First-principles data

According to PBEsol ΔSCF on r2SCAN geometries, a Sn(Hf)-O(i) pair in m-HfO2 (charge 0, on the O site with 3 Hf at 2.04 to 2.14 Å, atom: Hf with 8 O at 2.07 to 2.28 Å, 2.2 Å from the defect) (remark: such values missed their lab check, which had only other elements; the frozen core may make Hf's shifts 10 to 20% too large) has a ΔBE(Hf 4f) vs. defect-free bulk of 0.18 eV.
According to PBEsol ΔSCF on HSE06 geometries, a Hf atom (bonded to 6 O at 1.92 to 2.58 Å; 2.2 Å from the defect's centre; 4.7 Å into the amorphous HfO2 from the interface) at an O vacancy (charge +2; 5.5 Å into the amorphous HfO2 from the interface) in a stack of a-HfO2/a-SiO2 stack (remark: atoms' shifts narrowly missed their lab check; one small model of the interface; the frozen core made Hf's shifts 21% too large in test molecules) has a Hf 4f core-level shift with respect to the mean binding energy in the interior of a-HfO2 without the defect of 0.21 eV, an initial-state (IS) core-level shift ΔEIS of Hf 4f, with the mean binding energy inside the defect-free amorphous HfO2 taken as zero of 0.21 eV and a final-state contribution to the Hf 4f core-level shift relative to the mean line inside defect-free amorphous HfO2 of 0.00 eV.
According to r2SCAN ΔSCF, a Hf atom (bonded to 6 O at 1.98 to 2.29 Å; bonded to the added O; 3.0 Å into the monoclinic HfO2(010) from the electrode's outer plane) at interstitial O (2.0 Å into the monoclinic HfO2(010) from the electrode's outer plane) in a stack of monoclinic HfO2(010) between TiN(001) electrodes with 3.7 more O per nm² (remark: atoms' shifts narrowly missed their lab check; one small model of the interface; includes a wider rearrangement of the stack; the shift's zero is unsure by a few tenths of an eV; the frozen core made Hf's shifts 21% too large in test molecules) has a Hf 4f BE shift (zero at the mean line of defect-free monoclinic HfO2(010), 3–5.5 Å from the metal) of -0.35 eV.